First-principles data

- PtPbCSn (P3m1): DFT-r2SCAN density of states within about 0.2 eV of the Fermi level 0.420 states/eV per atom
- RuCuAg (I4mm), +0.5% biaxial strain in the (110) plane: DFT-r2SCAN density of states within about 0.2 eV of the Fermi level 0.845 states/eV per atom, mean Fermi velocity 4.100 10⁵ m/s